Task: estimate the DFT (r2SCAN) result for Ru on Nb's site in amorphous Nb2O5 (mean over sites) (remark: the same calculation in HSE06 failed its lab check; a learned potential made the glass).
Answer: (+1/0) thermodynamic transition level above the valence band edge 1.31 eV, (0/-1) thermodynamic transition level above the valence band edge 2.04 eV, (-1/-2) thermodynamic transition level above the valence band edge 2.53 eV, (-2/-3) thermodynamic transition level above the valence band edge 2.80 eV and (0/-2) thermodynamic transition level above the valence band edge 2.29 eV

Q: What does DFT (r2SCAN) give for a S_{N} center in amorphous AlN (atomic ratio Al:N = 50:50) (site average) (remark: the same calculation in HSE06 failed its lab check in oxides; a learned potential made the glass)?
A: The (+2/+1) thermodynamic transition level above the valence band edge is -0.29 eV, the (+1/0) thermodynamic transition level above the valence band edge is 2.28 eV, the (0/-1) thermodynamic transition level above the valence band edge is 2.36 eV and the (+1/-1) thermodynamic transition level above the valence band edge is 2.32 eV.